First-principles data

r²SCAN+rVV10 gives PtNiSr2 (#160) a computed bandgap of 0.00 eV. HSE06 predicts that S on O's site next to Zr on Hf's site in monoclinic HfO2 (P21/c) (remark: S_O–Zr_Hf(+6) has rearranged away from the named sites; S_O–Zr_Hf(+6) may not be converged) has a M_tot (q = +6) of 0 μ_B. r²SCAN with HSE06 band edges predicts that O vacancy in Sr6CaHf(BO3)6 (R-3) (site 18f at 0.01 0.26 0.19) has a ZPL (h⁺ capture at q = 0) of 3.58 eV, an E_rel (h⁺ capture at q = 0) of 1.49 eV, a ⟨ħω⟩ (h⁺ capture, initial q = 0) of 88 meV, a Huang–Rhys factor (lower bound) for hole capture in the 0 charge state of 17.0, a classical energy barrier for hole capture by multiphonon emission at charge 0 of 0.74 eV and a peak photon energy emitted if hole capture by the 0 charge state is radiative of 2.10 eV. r2SCAN predicts that the (100) surface of FeRh2Se4 (C2/m) (ending in half a plane of Fe over 2 Se) has a μ_loc (topmost Fe atoms) of 3.18 μ_B.